Calculated properties

At the HSE level, BeSiP2 (Pca21, No. 29) shows a theoretical Eg (direct) of 2.10 eV.
According to HSE, GaCd2F7 (P21/c, No. 14) has a minimum vertical separation between the two lowest conduction bands near the CBM (HSE06, up to 5 eV) of 1.58 eV.
According to r2SCAN+D4, GeSb4Se4 (P-3m1, No. 164) has a crystallographic density Dx of 5.87 g/cm³, an E_hull (compound itself excluded from the hull) of 39 meV per atom and a D(EF) of 0.01 per eV per atom.
According to r²SCAN, CuAu-ordered GaInP2(112) has an ionization potential of 5.46 eV.
At the r2SCAN+rVV10 with independent particles and HSE06's gap, at 589 nm level, Al2Zn5Mg2O14H14Br4Cl2F4 (P-1, No. 2) shows a Δn at 589 nm (for hν < direct Eg) of 0.845.
According to r2SCAN+rVV10, Ga10Zn2SiAs2Te13 (P1, No. 1) has a total magnetic moment per atom of 0.00 μB per atom.
According to r2SCAN+rVV10, HgSe3 (C2) has a total magnetic moment per atom of 0.00 μB per atom.
According to full matrix elements in PBEsol, on HSE06's bands, InYN2 (R-3m, No. 166) (carriers: electrons) has a full-matrix-element electron mobility of 960 cm²/Vs.